Calculated properties

formula & symmetry & system & theory & result & experiment \\
\hline
In6Sb5Bi & P-4m2 & - & DFT-PBE & elastic modulus C$_{44}$ 23.78 GPa & - \\
hexagonal ZnSe & - & - & Stillinger-Weber (force field) & elastic modulus C$_{44}$ 25.07 GPa & - \\
ZrN & Fm$\bar{3}$m & same cell size and shape as TiN & DFT-PBEsol & elastic modulus C$_{44}$ 127.2 GPa & - \\
Fe$_2$CoPt$_2$ & I4mm & - & PET-OMat-S (machine-learned potential) & elastic modulus C$_{44}$ 101.7 GPa & - \\
TlInP$_2$ & R3m & - & MACE-MPA-0 (machine-learned potential) & elastic modulus C$_{44}$ 17.99 GPa; ν$_H$ 0.353; aggregate compressional wave velocity V$_P$ 3.965 km s⁻¹; polycrystalline transverse sound velocity 1.892 km s⁻¹; elastic-constant Debye temperature T$_D$ 210.5 K & - \\
Cd7S4Se3 & R3m & - & PET-MAD-S 1.6+D3(BJ) (machine-learned potential) & elastic modulus C$_{44}$ 12.42 GPa & - \\
RuNiSi$_2$ & P4/mmm & - & PET-OMat-S (machine-learned potential) & elastic modulus C$_{44}$ 71.74 GPa; ν$_H$ 0.357; aggregate compressional wave velocity V$_P$ 6.300 km s⁻¹; polycrystalline transverse sound velocity 2.971 km s⁻¹; elastic-constant Debye temperature T$_D$ 434.6 K & - \\
rocksalt VC & - & - & DFT-PBEsol & elastic modulus C$_{44}$ 194.8 GPa; ν$_H$ 0.222; aggregate compressional wave velocity V$_P$ 10.30 km s⁻¹; polycrystalline transverse sound velocity 6.152 km s⁻¹; elastic-constant Debye temperature T$_D$ 983.1 K & Poisson's ratio 0.22 (cubic) \\
A-type Y2O3 & P-3m1 & - & PET-OMat-S (machine-learned potential) & elastic modulus C$_{44}$ 73.08 GPa & - \\
CoNi$_6$Cu & P4/mmm & - & MACE-MPA-0 (machine-learned potential) & elastic modulus C$_{44}$ 129.8 GPa; ν$_H$ 0.294; aggregate compressional wave velocity V$_P$ 6.022 km s⁻¹; polycrystalline transverse sound velocity 3.252 km s⁻¹; elastic-constant Debye temperature T$_D$ 485.0 K & - \\
SnSi$_2$CGe$_2$ & P3m1 & - & PET-OMat-S (machine-learned potential) & elastic modulus C$_{44}$ 34.36 GPa; ν$_H$ 0.311; H$_V$ (empirical estimate) 4.877 GPa; aggregate compressional wave velocity V$_P$ 5.057 km s⁻¹; polycrystalline transverse sound velocity 2.647 km s⁻¹; elastic-constant Debye temperature T$_D$ 325.1 K & - \\
ordered Sn$_{0.25}$Si$_{0.75}$ & R$\bar{3}$m & - & DFT-PBEsol & elastic modulus C$_{44}$ 39.44 GPa; ν$_H$ 0.254; H$_V$ (empirical estimate) 6.662 GPa; aggregate compressional wave velocity V$_P$ 6.084 km s⁻¹; polycrystalline transverse sound velocity 3.492 km s⁻¹; elastic-constant Debye temperature T$_D$ 404.4 K & - \\